We ran Boltzmann equation in the hybrid HSE06 on cavoite (CaV3O7) (temperature: 300) and found that its mean width of the phonons, as a share of their frequency, at 300 K by the Boltzmann equation in HSE06 is 1.53 % and its share of the lattice thermal conductivity that is tunnelling between modes at 300 K by the Boltzmann equation in HSE06 is 9.28 %. When MgTi4O9 (space group C2/m, monoclinic) (temperature: 300) is calculated with Boltzmann equation in the hybrid HSE06, the mean width of the phonons, as a share of their frequency, at 300 K by the Boltzmann equation in HSE06 is 11.16 %. We ran Boltzmann equation in the hybrid HSE06+D3 on α-SnO (space group P4/nmm) (temperature: 300) and found that its mean width of the phonons, as a share of their frequency, at 300 K by the Boltzmann equation in HSE06 is 4.07 % and its share of the lattice thermal conductivity that is tunnelling between modes at 300 K by the Boltzmann equation in HSE06 is 2.62 %. We ran Boltzmann equation in the hybrid HSE06 on Mo2O3 (dimolybdenum trioxide) (space group R-3c, rhombohedral) (temperature: 300) and found that its mean width of the phonons, as a share of their frequency, at 300 K by the Boltzmann equation in HSE06 is 2.29 % and its share of the lattice thermal conductivity that is tunnelling between modes at 300 K by the Boltzmann equation in HSE06 is 4.39 %.